| formula | space group | system | method | remark | result |
|---|---|---|---|---|---|
| plutonium(III) oxysulfide | P-3m1 | V_S[0], calculated in a cell of 30 atoms | r2SCAN meta-GGA | - | net μ_spin per cell 62 μ_B; highest spin magnetic moment among all atomic sites 5.063 μ_B |
| IrPdNi2Si2 | P4mm | Bi_Si (next to 1 Ir, 4 Ni and 4 Pd), 1/8 substitution | PET-OMAD-S (machine-learned potential) | - | ΔE_sub 3.2 eV |
| ordered YGaI0.5Cl3.5 | P1 | - | r²SCAN+rVV10 | - | ΔH_f -1.9 eV per atom |
| PdAl3 (100) | Pnma | d_slab = 13.4 Å | r²SCAN+D3(BJ) | - | surface energy per unit area 1.8 J m-2 |
| CuHfP2 | P4/nmm | - | DFT (PBEsol) | - | bulk elastic modulus 154 GPa |
| In3Ga3AlSb7 | Cm | H_i[0], calculated in a cell of 42 atoms | N12 | doubtful | net μ_spin per cell 0.375 μ_B; highest spin magnetic moment among all atomic sites 0.050 μ_B |
| La2AuCu4Sn3 | C222 | Li substituting for Cu (site 1 of 3), 1 in 12 | PET-OMat-S (machine-learned potential) | - | ΔE_sub -0.3 eV |
| InSbSe3 | - | Pb_In in a sheet, x_Pb = 25% | r2SCAN meta-GGA | doubtful | work function 5.5 eV |
| Ta3AlC2 | P63/mmc | Hg substituting for Al, 12.5% Hg | DFT (PBEsol) | - | DOS near E_F (about ±0.4 eV) 0.250 states/eV per atom |
| Ta4Nb3VC8 | P2/m | neutral V-on-Nb antisite (site 1 of 2), 32-atom cell, from the pure elements | r²SCAN+SOC | doubtful: it includes the strain energy of another functional's geometry | formation energy E_f 0.5 eV |
| BiAlO3 (001) | Pcca | d_slab = 4.9 Å | WC | - | computed smallest valence-to-conduction band gap at the same k-point 2.151 eV |
| CuInGeSe4 | C2 | - | HSE06 hybrid DFT | - | V/N 26 Å3/atom |
| MoCoNi2 (100) | I4/mmm | d_slab = 3.5 Å | DFT-LDA | - | DOS near E_F (about ±0.2 eV) 1.508 states/eV per atom |
| MnPd6Ni | P4/mmm | Li_Pd (next to 2 Mn, 2 Ni and 8 Pd), 1/24 substitution | DFT (PBEsol) | - | ΔE_sub -0.5 eV |
| Ge3N4 | P31c | Nb substituting for Ge (site 2 of 2), 1 in 12 | r²SCAN+D3(BJ) | - | net μ_spin per cell 1 μ_B; highest spin magnetic moment among all atomic sites 0.470 μ_B |
| Mg2TaN3 | C2/m | - | DFT (PBEsol) | - | electron effective mass 0.38 m_0 |
| HfWSi2C4 | P3m1 | In_Si (site 1 of 2), 1/8 substitution | MS0 | - | DOS near E_F (about ±0.4 eV) 0.324 states/eV per atom |
| A-type samarium oxide (0001) | - | d_slab = 5.8 Å | HISS | - | magnetization M 2.0 μ_B/atom |
| SrAg2AlSe4 | I222 | (001) surface, 3.9 Å film | r2SCAN meta-GGA | - | surface energy per unit area 0.4 J m-2 |
| ordered In0.25Ga0.75Sb | Pmm2 | Ga_Sb[0] (next to 4 Ga), vs. pure elements, 32 atoms/cell | DFT (PBEsol) | - | formation energy E_f 1.1 eV |
| Ga4Al2As5Sb | P1 | C_As (site 2 of 5), 1/10 substitution | HSE06 hybrid DFT | - | computed largest E_g near the Fermi energy 0.820 eV; computed gap between the highest occupied and lowest unoccupied levels 0.000 eV |
| BaIrGe3 | I4mm | Pb_Ge (4-fold site), 1/15 substitution | PET-OMAD-S (machine-learned potential) | - | ΔE_sub 0.8 eV |
| Ca3Au9Sn2 (010) | C2/m | d_slab = 10.4 Å | DFT (PBEsol) | - | work function 4.6 eV |
| HfSn2PtS8 | P3m1 | Se_S (site 6 of 8), 1/24 substitution | vdW-DF3-opt2 | - | ΔE_sub 0.4 eV |
| scandium(III) sulfide (010) | C2/c | d_slab = 21.7 Å | r2SCAN meta-GGA | - | electron affinity (EA) 4.4 eV |
| BaSr5O6 | C2/m | - | SevenNet-l3i5 (machine-learned potential) | - | G_VRH 49.99 GPa; E_Hill 124.3 GPa; ν (Hill average) 0.243; polycrystalline P-wave velocity 5.401 km/s; S-wave velocity of the polycrystalline material 3.147 km/s; elastic-constant Debye temperature T_D 393.6 K |
| Au8Sn | I4/mmm | - | DFT (PBEsol) | - | lattice parameter along the a axis 8.807 Å; lattice constant c 4.083 Å; density 17.77 g/cm^3; average nearest-neighbor distance 2.893 Å; shortest interatomic distance 2.883 Å |
| Co2AuAgSn4 | C2/m | - | HSE06 hybrid DFT | - | V/N 19 Å3/atom |
| MoNiP (010) | Pnma | d_slab = 10.9 Å | DFT (PBEsol) | - | surface energy per unit area 2.3 J m-2 |
| Ca2Zn3Ge | Pmc2_1 | - | HSE06 hybrid DFT | doubtful: it includes the strain energy of another functional's geometry | ΔH_f -0.4 eV per atom |
| ScSiSe3 | - | Tl_Si in a sheet, 1/8 substitution | HSE06 hybrid DFT | - | electron affinity (EA) 5.2 eV |
| K2SnBr4 (100) | C2/m | d_slab = 18.6 Å | r2SCAN meta-GGA | - | ionisation energy 5.2 eV |